First-principles data

- Tl2BiCu3Se4 in P21/m, element: Cu, temperature: 600, vacancies: 0: PET-MAD corrected by r2SCAN+rVV10, by classical dynamics log₁₀ of the 600 K Cu self-diffusivity D* (defect-free lattice, may be an upper limit) -5.08 log₁₀ of cm²/s, log10 partial ionic conductivity of copper at 600 K with no defects introduced (DFT-corrected force-field MD, value or upper bound) -0.17 S/cm, E_a for Cu diffusion (perfect lattice, DFT-corrected MLIP-MD) 0.13 eV